| formula | system | functional | average DOS within approximately ±0.2 eV of the Fermi level [states/eV per atom] |
|---|---|---|---|
| marcasite-type copper diselenide (1 0 0) | 10.0 Å film | DFT-PBE | 0.564 |